Simulation summary

| crystal | case | functional | remark | result |
|---|---|---|---|---|
| RuCl2(CO)3 adsorbed on Ru/Si-terminated CsCl-type RuSi(110) precovered with 3.1 N(CH3)2 per nm² | 0.97 nm² cell | rev-vdW-DF2 | this method missed its lab check on clean surfaces; the surface itself rearranges | surface binding energy of the adsorbate, E_b (negative if bound) -3.14 eV; change in adsorption energy relative to the clean surface (positive = weaker binding) 0.02 eV |
| B2H6 on fluorinated rutile TiO2(110) (5.2 terminal F and 5.2 bridging F per nm²) | coverage 0.87 per nm², intact | ωB97M-V//r2SCAN+rVV10 | not checked against measurements; depends on the slab's thickness; the surface is metastable, as it has a lower form; at best metastable, as a reacted form is lower in r2SCAN+rVV10 | adsorption energy, negative when adsorption is favourable -0.23 eV |
| amorphous InGaZnO_x (In/Ga/Zn molar ratio 2/3/1) | O atom (bonded to 1 In and 2 Ga at 1.82 to 2.17 Å), defect-free, quenched sample 6 | LAK on r2SCAN geometries | such values missed their lab check; a learned potential made the glass | ¹⁷O C_Q 4.71 MHz |
| orthorhombic Hf0.5Zr0.5O2(100) on amorphous SiO2 | O vacancy (charge 0; 0.6 Å into the amorphous SiO2 from the interface; nearest its centre are O at 1.4 Å, O at 2.1 Å and Hf at 2.3 Å) in a stack | PBEsol on HSE06 geometries | atoms' shifts narrowly missed their lab check; one small model of the interface; the alloy is an ordered stand-in; includes a wider rearrangement of the stack | initial-state contribution to the defect-induced O 1s binding-energy shift of an atom 3.3 Å from the defect's center -0.31 eV; initial-state contribution to the defect-induced Zr 3d binding-energy shift of an atom 3.5 Å from the defect's center -0.17 eV; initial-state contribution to the defect-induced Si 2p binding-energy shift of an atom 3.6 Å from the defect's center 0.03 eV; initial-state contribution to the defect-induced Zr 3d binding-energy shift of an atom 3.8 Å from the defect's center 0.16 eV |
| bare Si(111), with adatoms and rest atoms (2×2) | etch step CH3F(g) → CH3 (on 1 Si) + F (on 1 Si) (CH3F breaking its C-F bond), 1.54 nm² cell | transition-state theory on HSE06-D3(BJ)//r2SCAN+rVV10 | not checked against measurements | log10 of the rate in s⁻¹ at which a free site reacts over the barrier with the gas at 1 Torr, 25 °C -5.4; log10 of the rate in s⁻¹ at which a free site reacts over the barrier with the gas at 1 Torr, 250 °C -2.3; log10 of the rate in s⁻¹ at which a free site reacts over the barrier with the gas at 1 Torr, 600 °C -0.4; log10 of the rate constant (s⁻¹) from the adsorbed state at 25 °C 0.2; log10 of the rate constant (s⁻¹) from the adsorbed state at 250 °C 4.7; log10 of the rate constant (s⁻¹) from the adsorbed state at 600 °C 7.2 |
| MgZnO2 (Pmc2₁) with 12.5% Nb substitution for Zn (2.6×10²¹ cm⁻³) | ordered alloy, periodic array of neutral dopants, at the undoped r2SCAN lattice, site symmetry m, no spin-orbit coupling | TASK on r2SCAN geometries | not checked against measurements; the host is distorted throughout the cell; another form is close in energy, and other methods may prefer it; one dopant per cell can't show mixed charge states | free carriers per dopant in the host bands 0.00 |
| isolated Al(ads) on biaxially strained Pt(111) (ε = −3%, compressive) | - | transition-state theory on RPBE | not checked against measurements; probably depends on the cell's size; the prefactor is assumed, and may be tenfold off | adatom hop rate per path along the easy diffusion direction at 25 °C 3.3e+09 s⁻¹; adatom hop rate per path along the easy diffusion direction at 100 °C 1.9e+10 s⁻¹; adatom hop rate per path along the easy diffusion direction at 250 °C 1.5e+11 s⁻¹; adatom hop rate per path along the easy diffusion direction at 400 °C 4.9e+11 s⁻¹ |
| reaction Rh(C2H4)2(Cp)* → Rh(C2H4)2* + (Cp)* on Rh(111) precovered with 1.3 (Cp) per nm² | 1.57 nm² cell | rev-vdW-DF2 | this method missed its lab check on clean surfaces' barriers; the path may rise further; any barrier to entering the layer is left out; only an estimate, as no saddle converged | saddle-point energy with respect to the gaseous reactant -0.61 eV |